Calculated properties

Compound, Space group, Theory, Result
B1 Ir2 Rh4 Sc2, #139, r2SCAN meta-GGA, absorption cross section per unit volume of a small sphere in water from 400 to 700 nm 12 μm²/μm³; absorption cross section per unit volume of a small sphere in water from 700 to 1350 nm 5.3 μm²/μm³
C13H14BrNO4, C2, r2SCAN with spin–orbit coupling, r2SCAN E_g w/ SOC 2.78 eV